We ran r2SCAN on HgZn3Te4 (space group Cm) and found that its heat of formation is -0.5 eV atom⁻¹.
When O5 Pt1 Se2 (space group C2/c, #15) is calculated with PW91 (remark: doubtful), the hole effective mass (harmonic mean over directions) is 1.079 m₀.
We ran r2SCAN on Ge incorporated on the B sublattice (next to 4 N) in As1 B4 N3 (space group Pmm2, #25) (x_Ge = 12.5%) and found that its electronic density of states near the Fermi level (within about 0.4 eV) is 0.111 states/eV per atom.
When C1 In2 Te1 (space group R3m, #160) is calculated with WC (remark: doubtful: it includes the strain energy of another functional's geometry), the heat of formation is 0.5 eV atom⁻¹.
We ran PBE+D3 on the (11-20) ordered Mg0.5Cd0.5Te surface (space group R3m, #160) (7.0 Å thin film) (remark: doubtful: it includes the strain energy of another functional's geometry) and found that its surface energy γ is 0.4 J m⁻².
We ran HSE06@PBE on a neutral In-site vacancy in Al1 Ga2 In1 O6 (space group R3, #146) (supercell of 40 atoms) and found that its theoretical largest gap near E_F is 2.280 eV, its theoretical E_LUMO − E_HOMO is 0.149 eV, its total magnetization of the cell is 3 μB and its maximum site-projected spin moment is 0.319 μB.
When Ni substituting for Ir in IrSi (space group P213) (1 in 16) is calculated with PBEsol (remark: doubtful), the substitution energy is 0.1 eV.
When a neutral P-site vacancy in B3 N2 P1 (space group P3m1, #156) (supercell of 24 atoms) is calculated with PBEsol, the electronic density of states near the Fermi level (within about 0.4 eV) is 0.136 states/eV per atom.
When F incorporated on the O sublattice (next to 1 Mg and 3 Zn) in ordered Mg0.5Zn0.5O (space group P3m1, #156) (x_F = 16.7%) is calculated with rSCAN, the theoretical largest gap near E_F is 2.094 eV and the theoretical E_LUMO − E_HOMO is 0.000 eV. Experiment gives Mg0.5Zn0.5O (alloy) a band gap of 4.5 eV (film).
We ran PBE on the (11-20) Co1 Cu1 surface (space group P-6m2, #187) (5.0 Å thin film) and found that its vacuum work function is 4.4 eV.
We ran PBEsol on the (110) Fe2 Ni1 Pt1 surface (space group Pmmm, #47) (8.5 Å thin film) and found that its mean nearest-neighbour distance is 2.470 Å, its vertical distance between the film's topmost and bottommost nuclei is 6.391 Å and its shortest nearest-neighbor distance is 2.420 Å.
We ran PBEsol on the (010) surface of In2AlAs3 (space group Imm2) (18.9 Å film) and found that its ionization energy is 5.0 eV.
We ran PBE on Ca1 Pt6 Zr1 (space group P4/mmm, #123) and found that its cell volume per atom is 17 A^3/atom.
When P substituting for S in KPt2S3 (space group R-3m) (1 in 12) is calculated with PET-OMat-S+D3(BJ) (machine-learned potential), the substitution energy is 1.1 eV.
We ran PBE on Cu2 Na2 O6 Te1 (space group C2/m, #12) and found that its maximum site-projected spin moment is 0.556 μB.
We ran PBEsol on N incorporated on the C sublattice in niobium subcarbide (Nb2C) (space group P-3m1, #164) (x_N = 16.7%) and found that its unit-cell parameter a is 3.107 Å, its c-axis length is 4.925 Å, its mean dopant-site bond length (CN = 6) is 2.166 Å and its atomic volume change ΔΩ/Ω_0 is -0.484 %.